## cleavage of cyclo[CH(SiH3)CHCHCHCH]* into C5H5* and SiH3* on the Si-terminated (021) facet of C49-phase TiSi2 (cell edges a < c < b)
r2SCAN+rVV10//rev-vdW-DF2 results
remark: the same calculation in rev-vdW-DF2 missed its lab check; the barrier may be too low, as DFT didn't follow the whole path
activation energy (Ea) relative to the adsorbed reactant state: 1.20 eV
transition-state level on the energy profile, with the gas-phase reactant as zero: -0.78 eV

## perovskite SrTiO3, (110) film at -3% biaxial strain, space group Imm2, pseudocubic axes a ≤ b
PBEsol on r2SCAN+rVV10 geometries results
remark: not checked against measurements
mean O Born charge Z* parallel to a: -3.23 e
site-averaged b-axis Born effective charge of oxygen: -3.23 e
average Born effective charge of O along the c axis: -3.30 e

## amorphous In-Ga-Zn-O (In:Ga:Zn = 1:1:2), O vacancy (charge +1; the missing O was bonded to 1 In and 2 Zn; nearest metals Zn at 1.9 Å, In at 2.0 Å, Zn at 2.4 Å, Zn at 2.8 Å and In at 3.4 Å)
DFT-r2SCAN results
remark: not checked against measurements; a learned potential made the glass; this form is never the stable one in HSE06
In, Ga and H hyperfine-induced ESR width (SD of the full spectrum about its centre): 271.5 mT
rms width of the whole ESR spectrum from In, Ga and H hyperfine coupling with the dominant nucleus omitted: 19.0 mT
spin participation number divided by the number of atoms in the cell (N ≈ 160): 0.063

## single Ga atom on S-deficient freestanding monolayer 1T-SnS2, with a closest pair of S atoms removed from the top and bottom surfaces, at the transition state for passing through
r2SCAN+rVV10 results
out-of-plane distance from the centre plane of the sheet: 0.84 Å
Bader charge of Ga: 0.27 e
Hirshfeld-partitioned spin magnetization on Ga: 0.00 Bohr magnetons
net spin moment: 1 Bohr magnetons
nearest-neighbour Ga–Sn distance: 2.52 Å
deformation energy, E_def, of the 2D sheet: 1.61 eV

## V(NMe2)4 adsorbed on α-cristobalite SiO2(101) with 4.9 single silanols per nm², coverage 0.61 per nm², reacted: VC8H26N4 (with H2 from the surface, on O)
RPBE-D3//r2SCAN+rVV10 results
remark: the same calculation in r2SCAN+rVV10 missed its lab check; other products may be lower
reactive adsorption energy from the gas (negative if exothermic): -1.94 eV

## silicon dangling bond with two N neighbors and one O neighbor, near the interface between Si(001) and Si4O5N2, 4.1 Å into the amorphous Si4O5N2 from interface 1, total charge 0, reaction: Si-H + H2O → Si-OH + H2
RPBE + transition-state theory with a kT/h prefactor results
remark: one path at one site in one model; an end point may not be fully relaxed; more than one step, with one saddle converged; no saddle lies above both ends; not checked against measurements
log10 of the reverse-reaction rate per second with zero-point vibrational energy correction, 125 °C: -16.2
log10 of the reverse-reaction rate per second with zero-point vibrational energy correction, 400 °C: -4.1

## a 3-atom Ag cluster on bare Si(100), with buckled dimers (p(2×2)), lowest form found, unreacted with the surface
r2SCAN+rVV10 results
remark: this method missed its lab check; may include a change of the surface itself
island binding energy per atom with respect to well-separated adatoms (> 0 if bound): 0.11 eV
energy required to detach a single atom from the cluster onto the bare surface as an isolated adatom: 0.15 eV
excess energy per atom relative to the bulk metal: 0.27 eV
Eb = (E_slab + n E_atom − E_cluster/slab)/n: 2.90 eV

## aluminum arsenide (space group F-43m, cubic), extrinsic (extra-plane) stacking fault on (111), repeated every 52 Å
TASK on r2SCAN geometries results
remark: not checked against measurements
calculated reference band gap, defect-free bulk: 2.463 eV

## a free-standing (011) film of 12 cation layers cut from polar orthorhombic (Pca21) Hf0.5Zr0.5O2, polar axis c, Hf and Zr in alternate planes, with 3 H2O taken up on each face and 1 × (H⁺ taken off on the positive face and H⁺ added on the negative face) per 37 Å² cell
r2SCAN+rVV10 results
remark: not checked against measurements
separation of cation layers 1 and 2 (layer 1 at the face with positive polarization charge): 1.648 Å
separation of cation layers 2 and 3 (layer 1 at the face with positive polarization charge): 1.850 Å
separation of cation layers 3 and 4 (layer 1 at the face with positive polarization charge): 1.758 Å
separation of cation layers 4 and 5 (layer 1 at the face with positive polarization charge): 1.801 Å
separation of cation layers 5 and 6 (layer 1 at the face with positive polarization charge): 1.771 Å
separation of cation layers 6 and 7 (layer 1 at the face with positive polarization charge): 1.797 Å

## F occupying the oxygen site in a-InGaZnO4, at an O site originally bonded to Ga at 1.85 Å, Zn at 2.05 Å, In at 2.16 Å, In at 2.55 Å, Fermi level at the conduction band minimum, against ½F2 and ½O2
DFT-HSE06 results
remark: a learned potential made the glass; not checked against measurements; one site in one model
defect formation energy E^f[X^q] for q = +1: -0.86 eV
defect formation energy E^f[X^q] for q = -1: 0.53 eV

## LuNiGa2 (space group Cmcm, orthorhombic), axes a < c < b
DFT-r2SCAN results
lattice parameter a: 4.061 Å
cell parameter along the b axis: 9.789 Å
unit-cell edge length c: 6.532 Å

## amorphous In-Ga-Zn-O (In:Ga:Zn = 5:1:6), Zn atom (bonded to 3 O; to 4 O without the defect; 1.53 Å from the defect) at an O vacancy (charge 0; the missing O was bonded to 1 In, 1 Ga and 1 Zn; nearest metals Zn at 1.5 Å, Ga at 1.7 Å, In at 2.7 Å, Zn at 3.2 Å and Zn at 3.4 Å)
DFT-r2SCAN results
remark: not checked against measurements; a learned potential made the glass; it may ionize in a larger cell; with the core hole its sign may differ
initial-state contribution to the Zn 1s binding energy shift from the average over Zn atoms in the defect-free film: 0.38 eV
initial-state ΔBE(Zn 1s) vs. the same atom without the defect: 0.42 eV

## H-passivated Ge(100)-2×1 with each dimer atom bonded to one H, BCl3 adsorbed, 1.28 nm² cell
r2SCAN+rVV10 results
remark: not checked against measurements
molecular ΔE_ads (negative for binding): -0.29 eV

## bare (111) face of Pt, one impact of a neutral 6.8 eV Xe atom, incident at 45° from the normal, on a line that passes 1.37 Å from Pt at the top and 0.74 Å from Pt at the top, slab at 0 K, depths below the host's highest atom, negative above it
r2SCAN molecular dynamics results
remark: one trajectory, not a mean
total kinetic energy of the slab atoms after 1.3 fs: 0.00 eV
total kinetic energy of the slab atoms after 24 fs: 0.00 eV
total kinetic energy of the slab atoms after 44.4 fs: 0.00 eV
total kinetic energy of the slab atoms after 64.9 fs: 0.00 eV
total kinetic energy of the slab atoms after 85.6 fs: 0.01 eV
total kinetic energy of the slab atoms after 107.9 fs: 0.23 eV

## free-standing (0001) film of 6 cation layers cut from hexagonal (P-3m1) La2O3, indexed on a 3.9 × 3.9 × 6.1 Å cell, bare
HSE06 on r2SCAN+rVV10 geometries results
remark: this method missed its lab check; the k-mesh can miss a band edge
ionization energy from the bulk VBM averaged over both surfaces: 6.29 eV

## the reaction HCOOH* → COOH* + H* on Mo(110) precovered with 2.3 (Cp) per nm², 1.75 nm² cell
RPBE//rev-vdW-DF2 results
activation energy (Ea) relative to the adsorbed reactant state: 0.19 eV
activation barrier for the back reaction starting from separately adsorbed products: 0.87 eV